First-principles data

Q: What does HSE06 on r2SCAN geometries give for a Ga atom (bonded to 4 O; 3.96 Å from the defect) at interstitial H (charge -1; as a hydroxyl; nearest metals Ga at 2.4 Å, Ga at 2.4 Å, Ga at 2.6 Å, Ga at 2.9 Å and Ga at 3.0 Å) in amorphous Ga-Zn-O with Ga:Zn = 2:1 (remark: such values missed their lab check; a learned potential made the glass; metals trap two of the electrons; includes a lasting rearrangement of the glass)?
A: The C_Q (e²qQ/h) of ⁷¹Ga is 8.9 MHz.

Task: estimate the r²SCAN result for a Ga atom (neighbours O at 1.89, 1.90, 1.96 and 2.02 Å; H at 1.69 Å; nearest metal In at 3.09 Å; 1.69 Å from the defect) at interstitial H (charge -1; as H on metal; nearest metals Ga at 1.7 Å, In at 1.9 Å, Ga at 3.1 Å, Ga at 3.2 Å and In at 3.2 Å) in amorphous In-Ga-O with In:Ga = 1:2 (remark: such values missed their lab check; a learned potential made the glass; usually not the lowest form at this charge; includes a lasting rearrangement of the glass).
Answer: C_Q (e²qQ/h) of ⁷¹Ga 10.2 MHz and quadrupolar asymmetry parameter η_Q 0.62

Q: What does r2SCAN with semicore states give for a Ga atom (bonded to 4 O at 1.84 to 1.90 Å) in non-crystalline In–Ga–Zn oxide with [In]:[Ga]:[Zn] = 1:4:1 (pristine structure from quench run 3) (remark: such values missed their lab check; a learned potential made the glass)?
A: The C_Q (e²qQ/h) of ⁷¹Ga is 17.5 MHz.

Q: What does LAK on r2SCAN geometries give for a Ga atom (bonded to 4 O; 3.52 Å from the defect) at an O vacancy holding two H (charge +2; as one H on metal and a hydroxyl; the missing O was bonded to 2 In and 1 Zn; nearest metals In at 1.8 Å, Zn at 2.5 Å, Zn at 2.7 Å, In at 2.8 Å and Zn at 3.2 Å) in amorphous In-Ga-Zn oxide (In:Ga:Zn = 2:1:2) (remark: such values missed their lab check; a learned potential made the glass; the structure isn't a minimum in HSE06; includes a lasting rearrangement of the glass)?
A: The C_Q (e²qQ/h) of ⁷¹Ga is 14.7 MHz.